DLPNO-CCSD(T)/CBS//B3LYP-D4 plus ωB97M-V/SMD solvation with no outer waters run on reaction of [Co(H₂O)₆]³⁺ with C₃H₃N₂⁻ in water to give [Co(C₃H₄N₂)(OH)(H₂O)₄]²⁺ and H₂O, ligand, in any protonation state: pyrazole (remark: the same calculation in ωB97M-V/SMD missed its lab check; the method's mean absolute error on like measurements is 9.5 log units) finished: log K for binding at 25 °C = 35.1
DLPNO-CCSD(T)/CBS//B3LYP-D4 plus ωB97M-V/SMD solvation with no outer waters run on ligand substitution in water ([Cu(H₂O)₄]⁺ + C₃H₃NS ⇄ [Cu(C₃H₃NS)(H₂O)₃]⁺ + H₂O), ligand, in any protonation state: thiazole (remark: the same calculation in ωB97M-V/SMD missed its lab check; the method's mean absolute error on like measurements is 9.5 log units) finished: log K for binding at 25 °C = 3.8
LC-ωPBE-D3(BJ)/SMD//B3LYP-D4 with no outer waters run on reaction [Cd(H₂O)₇]²⁺ + NH₂OH ⇌ [Cd(NH₂OH)(H₂O)₅]²⁺ + 2 H₂O in aqueous solution, ligand, in any protonation state: hydroxylamine (remark: the same calculation in ωB97M-V/SMD missed its lab check; the method's mean absolute error on like measurements is 8.8 log units) finished: log K for binding at 25 °C = 3.9
PBE0-D3(BJ)/SMD//B3LYP-D4 with 12 explicit outer waters run on aqueous-phase conversion of [Ru(H₂O)₆]³⁺ to [Ru(C₆H₁₅NO₃)(H₂O)₃]³⁺ by uptake of neutral C₆H₁₅NO₃ and loss of 3 H₂O, ligand, in any protonation state: triethanolamine (remark: the same calculation in ωB97M-V/SMD missed its lab check; the method's mean absolute error on like measurements is 2.2 log units) finished: log K for binding at 25 °C = 12.4
r²SCAN-D4/SMD//B3LYP-D4 with no outer waters run on inner-sphere complexation of [Zn(H₂O)₆]²⁺ with Cl⁻ in water to give [ZnCl(H₂O)₅]⁺ and H₂O (remark: the same calculation in ωB97M-V/SMD missed its lab check; the method's mean absolute error on like measurements is 8.8 log units) finished: log K for binding at 25 °C = 8.6
ωB97M-V/C-PCM//B3LYP-D4 with no outer waters run on formation of the neutral aqueous complex [MoF₃(H₂O)₃] from [MoF₂(H₂O)₄]⁺ and F⁻ with release of H₂O (remark: the same calculation in ωB97M-V/SMD missed its lab check) finished: log K for binding at 25 °C = 17.9
r²SCAN-D4/SMD//B3LYP-D4 with no outer waters run on aqueous ligand substitution [SbCl₅(H₂O)] + Cl⁻ → [SbCl₆]⁻ + H₂O (remark: the same calculation in ωB97M-V/SMD missed its lab check; the method's mean absolute error on like measurements is 8.8 log units) finished: log K for binding at 25 °C = 15.1
LC-ωPBE-D3(BJ)/SMD//B3LYP-D4 with no outer waters run on reaction [Cu(C₂H₇NO)(H₂O)₄]²⁺ + C₂H₇NO ⇌ [Cu(C₂H₇NO)₂(H₂O)₂]²⁺ + 2 H₂O in aqueous solution, ligand, in any protonation state: ethanolamine (remark: the same calculation in ωB97M-V/SMD missed its lab check; the method's mean absolute error on like measurements is 8.8 log units) finished: log K for binding at 25 °C = 10.0
DLPNO-CCSD(T)/CBS//B3LYP-D4 plus ωB97M-V/SMD solvation with no outer waters run on ligand substitution in water ([Au(H₂O)₂]⁺ + C₂H₈N₂ ⇄ [Au(C₂H₉N₂)(OH)]⁺ + H₂O), ligand, in any protonation state: ethylenediamine (remark: the same calculation in ωB97M-V/SMD missed its lab check; the method's mean absolute error on like measurements is 9.5 log units) finished: log K for binding at 25 °C = 19.7
PBE0-D3(BJ)/SMD//B3LYP-D4 with 12 explicit outer waters run on reaction [CeF₂(H₂O)₆]⁺ + F⁻ ⇌ [CeF₃(H₂O)₃] + 3 H₂O in aqueous solution (remark: the same calculation in ωB97M-V/SMD missed its lab check; the method's mean absolute error on like measurements is 2.2 log units) finished: log K for binding at 25 °C = -0.5
ωB97M-V/C-PCM//B3LYP-D4 with no outer waters run on the aqueous equilibrium [Zn(H2O)6]²⁺ + C6H4O2²⁻ ⇌ [Zn(C6H4O2)(H2O)4] + 2 H2O, ligand, in any protonation state: catecholate (remark: the same calculation in ωB97M-V/SMD missed its lab check) finished: log K for binding at 25 °C = 32.9
DLPNO-CCSD(T)/CBS//B3LYP-D4 plus ωB97M-V/SMD solvation with no outer waters run on reaction [Cu(H₂O)₄]⁺ + C₅H₇O₂⁻ ⇌ [Cu(C₅H₇O₂)(H₂O)] + 3 H₂O in aqueous solution, ligand, in any protonation state: acetylacetonate (remark: the same calculation in ωB97M-V/SMD missed its lab check; the method's mean absolute error on like measurements is 9.5 log units) finished: log K for binding at 25 °C = 13.3
PBE0-D3(BJ)/SMD//B3LYP-D4 with 12 explicit outer waters run on reaction of [Al(H₂O)₆]³⁺ with C₃H₆NO₂⁻ in water to give [Al(C₃H₇NO₂)(OH)(H₂O)₄]²⁺ and H₂O, ligand, in any protonation state: L-alaninate (remark: the same calculation in ωB97M-V/SMD missed its lab check; the method's mean absolute error on like measurements is 2.2 log units) finished: log K for binding at 25 °C = 7.5
r²SCAN-D4/SMD//B3LYP-D4 with 12 explicit outer waters run on [Ba(H₂O)₉]²⁺ + NO₃⁻ = [Ba(NO₃)(H₂O)₈]⁺ + H₂O (aqueous), ligand, in any protonation state: nitrate (remark: the same calculation in ωB97M-V/SMD missed its lab check; the method's mean absolute error on like measurements is 1.9 log units) finished: log K for binding at 25 °C = 2.5
ωB97M-V/SMD//B3LYP-D4 with no outer waters run on aqueous ligand exchange [Sc(H₂O)₇]³⁺ + SO₄²⁻ → [Sc(SO₄)(H₂O)₅]⁺ + 2 H₂O, ligand, in any protonation state: sulfate (remark: this method missed its lab check; the method's mean absolute error on like measurements is 8.1 log units) finished: log K for binding at 25 °C = 18.3, standard-state reaction Gibbs free energy (25 °C) = -104.3 kJ mol⁻¹
ωB97M-V/C-PCM//B3LYP-D4 with no outer waters run on reaction [Ni(H₂O)₆]²⁺ + C₅H₁₀NO₂S⁻ ⇌ [Ni(C₅H₁₀NO₂S)(H₂O)₃]⁺ + 3 H₂O in aqueous solution, ligand, in any protonation state: L-methioninate (remark: the same calculation in ωB97M-V/SMD missed its lab check) finished: log K for binding at 25 °C = 21.7